Calculated properties

Calculations on Auᵢ in beta-silicon nitride (P6₃/m) (charge -2, spin 1/2, about Cs symmetry, nucleus: N with 3 Si at 1.69 to 1.82 Å, 1.82 Å from the atom with the most spin, mean of 2 alike) with PBEsol on HSE06 geometries (remark: this charge is never the stable one) yield an isotropic ¹⁴N hyperfine coupling a of 25.6 MHz, an axial ¹⁴N hyperfine coupling b (A∥ = a + 2b) of 1.70 MHz, a quadrupole coupling eQVzz/h of ¹⁴N of -1.97 MHz and a net spin on the atom (in its Voronoi cell) of 0.048 electrons.
Calculations on a 2-atom Ir cluster adsorbed on H-passivated Ge(100)-2×1, one H bonded to every dimer atom (putative global minimum, including any reaction with the surface) with rev-vdW-DF2 (remark: the same calculation in r2SCAN+rVV10 missed its lab check; may include a change of the surface itself; it reacts with the surface, and a lower structure may well be missing) yield a binding energy per atom against isolated adatoms (positive if bound) of 0.80 eV, an energy per atom relative to the bulk metal of 1.24 eV and a binding energy per atom against free atoms (positive if bound) of 6.47 eV.